Compound, Symmetry, System, Theory, Remark, Result
gaseous ScOCl, -, name: chlorooxoscandium, ωB97M-V//ωB97X-D3(BJ), -, Sc 4s AO contribution to the excess-electron MO (optimized anion) 61 %; Sc 3d AO contribution to the excess-electron MO (optimized anion) 10 %; fraction of the excess-electron orbital not spanned by the occupied free-atom shells at the anion equilibrium geometry 25 %; RMS orbital radius of the additional electron in the relaxed negative ion 2.4 angstrom
a-In-Zn-O (cation ratio In:Zn = 1:3), -, "In atom (bonded to 5 O; 2.59 Å from the defect) at interstitial H (charge +1; as a hydroxyl; nearest metals Zn at 2.1 Å, Zn at 2.4 Å, In at 2.6 Å, In at 2.7 Å and Zn at 2.7 Å)", LAK on r2SCAN geometries, "such values missed their lab check, which had only other elements; a learned potential made the glass; includes a lasting rearrangement of the glass", C_Q(¹¹⁵In) -179 MHz
indium arsenide, F-43m, "substitutional B on the In site at the (111) intrinsic stacking fault, charge state 0", PBEsol on rescaled r2SCAN geometries (VASP), not checked against measurements, "ΔE_seg (site adjacent to the fault plane, nearest position, negative = segregation favored) 0.024 eV; ΔE_seg (most favorable site near the fault, negative = segregation favored) -0.020 eV"
amorphous In-Ga oxide (In:Ga = 2:1), -, "O atom (bonded to 4 In at 2.10 to 2.34 Å), defect-free, quenched sample 1", r2SCAN with semicore states, such values missed their lab check; a learned potential made the glass, ¹⁷O C_Q -1.99 MHz
atomic phosphorus adsorbed as a layer on Si-terminated Mo5Si3(110), -, lateral cell area: 1.01 nm², rev-vdW-DF2, not checked against measurements, "integral formation energy per adsorbate at 15.9 nm⁻², PH3(g)/H2(g) references -0.42 eV; integral formation energy per adsorbate at 16.9 nm⁻², PH3(g)/H2(g) references -0.39 eV; integral formation energy per adsorbate at 17.9 nm⁻², PH3(g)/H2(g) references -0.33 eV"
free-standing (112) slab of tetragonal (P42/nmc) ZrO2 with 7 cation layers, -, "bare slab, Miller indices for a 3.6 × 3.6 × 5.2 Å cell", HSE06 on r2SCAN+rVV10 geometries, this method missed its lab check; the k-mesh can miss a band edge, ionisation energy I from bulk E_v (mean of top and bottom faces) 7.87 eV
isolated Mg atom on suspended graphene with a 555-777 reconstructed double vacancy, -, -, HSE06+rVV10 on r2SCAN+rVV10 geometries, the same calculation in r2SCAN+rVV10 missed its lab check, "adsorption energy at the most stable site, relative to the isolated atom (positive = bound) 1.03 eV; saddle-point energy for passing through, measured from the free-atom limit 4.69 eV; energy relative to an adatom on the pristine sheet at its deepest site -0.86 eV; transition-state energy of through-layer migration, adatom on the pristine layer as reference 4.86 eV"
the reaction Al(CH3)2Br* → Al(CH3)2* + Br* on Al/Sc-terminated Al3Sc(111), -, -, rev-vdW-DF2, this method missed its lab check; the saddle is mainly another motion than the bond's breaking, "activation energy from the adsorbed reactant 0.20 eV; E_a,app (from the gas-phase reactant) -1.27 eV"
zinc-blende boron phosphide, -, "F in an interstitial position (F_{i}), using elemental reference phases for the atomic chemical potentials", DFT-HSE06, a lower state may be missing; not checked against measurements, defect formation energy with E_F halfway between the VBM and CBM 1.68 eV; equilibrium charge state for a mid-gap Fermi level 1 e; formation energy at the VBM for charge state +1 0.69 eV; formation energy at the VBM for charge state 0 1.82 eV; formation energy at the VBM for charge state -1 3.41 eV
gas-phase reaction SiHBr3 → SiHBr2 + Br, -, -, a collision-limit estimate on ωB97M-V//PBE0-D3(BJ) with Lindemann falloff, not checked against measurements, "upper bound on the rate constant as log10(k/s⁻¹), 300 °C, 100 Pa N2 -18.5"
the aqueous cleavage of the Ge-O bond of GeH2(GeH3)-OH (a cluster model of germanium) by HF2⁻, -, "3 further explicit waters, etchant at 1 mol/L, associative path", B3LYP-D4/C-PCM, "this method missed its lab check; rough, as its top isn't a saddle", increase in Gibbs energy at 25 °C across the pair of points setting the barrier in ωB97M-V 54.8 kJ mol⁻¹
silicon, -, "Fe on a lattice site (FeSi), charge 0, spin 2, about Cs symmetry, nucleus: Fe with 4 Si at 2.39 to 2.44 Å, part of the defect and with the most spin", PBEsol on HSE06 geometries, not a gapped ground state in this method, net spin within the atom's Voronoi cell 3.101 electrons
"vacancy-compensated Ca-doped HfO2 in the antipolar Pbca structure, 3.12% Ca on cation sites, 1.56% V_O on O sites", -, "epitaxially strained to the (111) plane of the polar phase at 0% biaxial strain, in its own lowest-energy orientation, single Hf31CaO63 SQS", DFT-PBEsol, not checked against measurements, relative energy with respect to the ferroelectric Pca2_1 film -13.9 meV per formula unit
β-gallium oxide, -, "C-on-O substitution (CO), oxygen site having 3 gallium neighbours, mean distance 1.91 Å, excess of spin-up over spin-down worth 1 μB at charge +3 and 0 μB at charge +2, charge +3 relaxed to a metastable form", DFT-r2SCAN, it has rearranged away from the named sites; one charge is never the lowest (negative U); this method missed its lab check, triple donor level (3+/2+) above E_v 0.82 eV; triple donor level (3+/2+) below E_c 2.20 eV
amorphous WO3 with 4.1 OH per nm² (a model of tungsten's native oxide), -, "MoOF4 adsorbed, 1.46 nm² cell", optB88-vdW//r2SCAN+rVV10, not checked against measurements; one patch of a glass that a learned potential made, "adsorption energy of the intact molecule, negative when bound -0.99 eV"
"(Zn, Ti)-codoped w-AlN with Zn on 25% and Ti on 25% of cation sites", -, "unstressed, disorder represented by a single Al24Zn12Ti12N48 quasirandom cell", r2SCAN+rVV10, this method missed its lab check, "ε_∞,⊥ 5.82; ε∞ (E ∥ c) 6.11"